First-principles data

BAs (space group F-43m), in shear on (110) along [1-10], other stresses relaxed by DFT (r2SCAN) → true shear stress τ at γ = 42% 25.6 GPa, true shear stress τ at γ = 45.5% 25.5 GPa, true shear stress τ at γ = 49% 24.7 GPa
InP (indium phosphide) (space group F-43m), ordered alloy with As substituting for 1 of 8 P atoms, charge-neutral In8P7As cell with F-43m symmetry, sheared on the (111) plane in the [11-2] direction, remaining stresses relaxed to zero by DFT (r2SCAN) → true shear stress τ at γ = 1.4% 0.36 GPa, true shear stress τ at γ = 3.5% 0.87 GPa, true shear stress τ at γ = 7% 1.63 GPa, true shear stress τ at γ = 10.5% 2.28 GPa, true shear stress τ at γ = 14% 2.83 GPa, true shear stress τ at γ = 17.5% 3.28 GPa
InAs (indium arsenide) (space group F-43m), under (111)[11-2] shear, all other stress components relaxed by RPBE → true shear stress τ at γ = 21% 2.80 GPa, true shear stress τ at γ = 24.5% 3.02 GPa, true shear stress τ at γ = 28% 3.20 GPa, true shear stress τ at γ = 31.5% 3.33 GPa, true shear stress τ at γ = 35% 3.40 GPa, true shear stress τ at γ = 38.5% 3.39 GPa
PtAl2 (platinum dialuminide) (space group Fm-3m), fluorite structure, (001)[110] shear, other stress components relaxed by DFT (r2SCAN) (remark: past the first instability in r2SCAN) → true shear stress τ at γ = 31.5% 11.4 GPa, true shear stress τ at γ = 35% 13.5 GPa, true shear stress τ at γ = 38.5% 15.5 GPa, true shear stress τ at γ = 42% 17.1 GPa, true shear stress τ at γ = 42.9% 17.1 GPa
Cu3Sn (space group Pmmn), D0ₐ-type (b < c < a), shear on the (010) plane in the [001] direction, all other stresses relaxed to zero by RPBE → true shear stress τ at γ = 13% 3.71 GPa, true shear stress τ at γ = 14% 3.58 GPa, true shear stress τ at γ = 17.5% 1.85 GPa
ZnSe (zinc selenide) (space group F-43m), under (111)[1-10] shear, all other stress components relaxed by DFT (r2SCAN) → true shear stress τ at γ = 1.4% 0.32 GPa, true shear stress τ at γ = 3.5% 0.79 GPa, true shear stress τ at γ = 7% 1.56 GPa, true shear stress τ at γ = 10.5% 2.26 GPa, true shear stress τ at γ = 14% 2.89 GPa, true shear stress τ at γ = 17.5% 3.43 GPa
InN (space group P63mc), wurtzite structure, in shear on (10-10) along [-12-10], other stresses relaxed by DFT (r2SCAN) → true shear stress τ at γ = 21% 8.87 GPa, true shear stress τ at γ = 24.5% 9.08 GPa, true shear stress τ at γ = 26.2% 9.00 GPa, true shear stress τ at γ = 28% 8.68 GPa
HfS2 (hafnium disulfide) (space group P-3m1), 1T polytype, shearing of (0001) planes in the [2-1-10] direction, other stresses allowed to relax by r2SCAN+rVV10 (remark: the indices depend on the axes' setting, which may be turned 180° about c from the usual one) → true shear stress τ at γ = 9.5% 0.51 GPa, true shear stress τ at γ = 10.5% 0.49 GPa, true shear stress τ at γ = 14% 0.34 GPa
SiC (silicon carbide) (space group F-43m), under (001)[100] shear, all other stress components relaxed by DFT (PBEsol) (remark: past the peak, where the crystal may have given way) → true shear stress τ at γ = 36.8% 24.8 GPa
CoSi2 (space group Fm-3m), fluorite-type structure, in shear on (111) along [11-2], other stresses relaxed by DFT (r2SCAN) → true shear stress τ at γ = 1.4% 0.89 GPa, true shear stress τ at γ = 3.5% 2.35 GPa, true shear stress τ at γ = 7% 5.08 GPa, true shear stress τ at γ = 10.5% 8.13 GPa, true shear stress τ at γ = 14% 11.3 GPa, true shear stress τ at γ = 17.5% 14.6 GPa
RuSi (space group Pm-3m), under a constant hydrostatic pressure of 8 GPa, in shear on (110) along [001], other stresses relaxed, stress and strain counted from the hydrostatic state by DFT (PBEsol) (remark: past the first instability in r2SCAN) → true shear stress τ at γ = 14% 14.7 GPa, true shear stress τ at γ = 17.5% 17.3 GPa, true shear stress τ at γ = 21% 18.9 GPa, true shear stress τ at γ = 24.5% 19.7 GPa, true shear stress τ at γ = 28% 20.0 GPa, true shear stress τ at γ = 31.5% 20.0 GPa
HfSi2 (space group Cmcm), C49 structure, axes c < a < b, in shear on (010) along [100], other stresses relaxed by DFT (r2SCAN) → true shear stress τ at γ = 21% 15.8 GPa, true shear stress τ at γ = 22.8% 15.7 GPa
Al3Sc (scandium trialuminide) (space group Pm-3m), L1₂, sheared along [001] on (110), normal and other shear stresses relaxed by DFT (r2SCAN) → true shear stress τ at γ = 21% 13.9 GPa
GaAs (gallium arsenide) (space group F-43m), ordered alloy with P substituting for 1 of 8 As atoms, charge-neutral Ga8As7P cell with F-43m symmetry, sheared on the (111) plane in the [11-2] direction, remaining stresses relaxed to zero by DFT (r2SCAN) → true shear stress τ at γ = 21% 5.65 GPa, true shear stress τ at γ = 24.5% 6.07 GPa, true shear stress τ at γ = 28% 6.34 GPa, true shear stress τ at γ = 31.5% 6.47 GPa, true shear stress τ at γ = 35% 6.46 GPa, true shear stress τ at γ = 38.5% 6.52 GPa
Co (space group Fm-3m), in shear on (111) along [-1-12], other stresses relaxed by RPBE → true shear stress τ at γ = 1.4% 1.05 GPa, true shear stress τ at γ = 3.5% 2.70 GPa, true shear stress τ at γ = 7% 5.51 GPa, true shear stress τ at γ = 10.5% 8.29 GPa, true shear stress τ at γ = 14% 11.1 GPa
GaSb (gallium antimonide) (space group F-43m), under (001)[100] shear, all other stress components relaxed by DFT (r2SCAN) → true shear stress τ at γ = 1.4% 0.61 GPa, true shear stress τ at γ = 3.5% 1.52 GPa, true shear stress τ at γ = 7% 3.00 GPa, true shear stress τ at γ = 10.5% 4.37 GPa, true shear stress τ at γ = 14% 5.66 GPa, true shear stress τ at γ = 17.5% 6.66 GPa
CoFe (space group Pm-3m), in shear on (110) along [1-11], other stresses relaxed by DFT (r2SCAN) → true shear stress τ at γ = 1.4% 1.44 GPa, true shear stress τ at γ = 3.5% 3.44 GPa, true shear stress τ at γ = 7% 6.54 GPa, true shear stress τ at γ = 10.5% 9.51 GPa, true shear stress τ at γ = 14% 11.8 GPa, true shear stress τ at γ = 17.5% 13.0 GPa
SnO2 (tin dioxide) (space group P4_2/mnm), rutile-type structure, shear on (001) along [010], other stresses relaxed by RPBE → true shear stress τ at γ = 21% 14.8 GPa, true shear stress τ at γ = 24.5% 16.6 GPa, true shear stress τ at γ = 28% 18.3 GPa, true shear stress τ at γ = 31.5% 19.9 GPa, true shear stress τ at γ = 35% 21.2 GPa, true shear stress τ at γ = 36.8% 21.8 GPa
Be (beryllium) (space group P6_3/mmc), under (0001)[1-100] shear, all other stress components relaxed by DFT (PBEsol) → true shear stress τ at γ = 1.4% 2.34 GPa, true shear stress τ at γ = 3.5% 5.78 GPa, true shear stress τ at γ = 7% 11.1 GPa, true shear stress τ at γ = 10.5% 15.3 GPa, true shear stress τ at γ = 12.2% 16.5 GPa, true shear stress τ at γ = 14% 16.9 GPa
W (space group Pm-3n), A15 structure, in shear on (001) along [010], other stresses relaxed by DFT (r2SCAN) → true shear stress τ at γ = 1.4% 1.51 GPa, true shear stress τ at γ = 3.5% 3.77 GPa, true shear stress τ at γ = 7% 7.48 GPa, true shear stress τ at γ = 10.5% 11.3 GPa, true shear stress τ at γ = 14% 15.1 GPa, true shear stress τ at γ = 17.5% 18.5 GPa
MgAl2O4 (magnesium aluminate) (space group Fd-3m), spinel structure, sheared along [1-10] on (111), with the other stress components free to relax by DFT (PBEsol) → true shear stress τ at γ = 1.4% 1.00 GPa, true shear stress τ at γ = 3.5% 2.46 GPa, true shear stress τ at γ = 7% 4.76 GPa, true shear stress τ at γ = 10.5% 6.75 GPa, true shear stress τ at γ = 14% 8.36 GPa, true shear stress τ at γ = 17.5% 9.58 GPa
IrO2 (iridium oxide) (space group P4_2/mnm), rutile-type structure, shear on (010) along [001], other stresses relaxed by DFT (PBEsol) → true shear stress τ at γ = 1.4% 1.57 GPa, true shear stress τ at γ = 3.5% 3.94 GPa, true shear stress τ at γ = 7% 7.90 GPa, true shear stress τ at γ = 10.5% 11.9 GPa, true shear stress τ at γ = 14% 16.0 GPa, true shear stress τ at γ = 17.5% 20.1 GPa
CuBe (space group Pm-3m), under (110)[1-11] shear, all other stress components relaxed by RPBE → true shear stress τ at γ = 31.5% 4.42 GPa
WSe2 (tungsten diselenide) (space group P6_3/mmc), 2H phase, sheared along [2-1-10] on (0001), remaining stresses zero by optB88-vdW → true shear stress τ at γ = 8.8% 0.47 GPa, true shear stress τ at γ = 10.5% 0.39 GPa
CrSi2 (chromium disilicide) (space group P6_222), C40, [1-100](11-21) shear, all other σij = 0 by DFT (PBEsol) → true shear stress τ at γ = 21% 24.4 GPa, true shear stress τ at γ = 24.5% 23.7 GPa
Pd2Al3 (space group P-3m1), Ni2Al3-type (D5₁₃), relaxed shear on (10-11) along [-12-10] by DFT (r2SCAN) (remark: the indices depend on the axes' setting, which may be turned 180° about c from the usual one) → true shear stress τ at γ = 1.4% 1.11 GPa, true shear stress τ at γ = 3.5% 2.74 GPa, true shear stress τ at γ = 7% 5.24 GPa, true shear stress τ at γ = 10.5% 7.63 GPa, true shear stress τ at γ = 14% 9.77 GPa, true shear stress τ at γ = 17.5% 11.6 GPa
Ag (silver) (space group Fm-3m), under (111)[-1-12] shear, all other stress components relaxed by DFT (r2SCAN) (remark: past the first instability in r2SCAN) → true shear stress τ at γ = 14% 3.51 GPa, true shear stress τ at γ = 17.5% 4.11 GPa, true shear stress τ at γ = 21% 4.51 GPa, true shear stress τ at γ = 24.5% 4.59 GPa, true shear stress τ at γ = 28% 4.49 GPa, true shear stress τ at γ = 31.5% 4.22 GPa
InSb (indium antimonide) (space group F-43m), under (111)[11-2] shear, all other stress components relaxed by DFT (r2SCAN) → true shear stress τ at γ = 1.4% 0.24 GPa, true shear stress τ at γ = 3.5% 0.60 GPa, true shear stress τ at γ = 7% 1.12 GPa, true shear stress τ at γ = 10.5% 1.57 GPa, true shear stress τ at γ = 14% 1.94 GPa, true shear stress τ at γ = 17.5% 2.25 GPa
RuO2 (ruthenium dioxide) (space group P4_2/mnm), rutile-type structure, shear on (110) along [001], other stresses relaxed by DFT (r2SCAN) (remark: run without spin, though a magnetic state lies lower at the highest stress; past the peak, where the crystal may have given way; past the first instability in r2SCAN) → true shear stress τ at γ = 29.3% 27.1 GPa
NiAl (nickel monoaluminide) (space group Pm-3m), relaxed shear on the (110) plane in the [001] direction at a fixed hydrostatic pressure of −2 GPa, stress and strain measured from equilibrium at that pressure by DFT (r2SCAN) (remark: past the first instability in r2SCAN) → true shear stress τ at γ = 21% 17.6 GPa, true shear stress τ at γ = 24.5% 17.9 GPa, true shear stress τ at γ = 28% 17.6 GPa, true shear stress τ at γ = 31.5% 16.9 GPa
GeTe (space group R3m), polar rhombohedral structure, in shear on (0001) along [-12-10], other stresses relaxed by DFT (r2SCAN) (remark: past the peak, where the crystal may have given way) → true shear stress τ at γ = 6.1% 0.75 GPa
BN (boron nitride) (space group P6_3mc), hexagonal wurtzite, shear plane (10-10), shear direction [-12-10], cell otherwise free to deform by DFT (r2SCAN) → true shear stress τ at γ = 1.4% 5.88 GPa, true shear stress τ at γ = 3.5% 14.6 GPa, true shear stress τ at γ = 7% 28.7 GPa, true shear stress τ at γ = 10.5% 41.7 GPa, true shear stress τ at γ = 14% 53.3 GPa, true shear stress τ at γ = 17.5% 63.0 GPa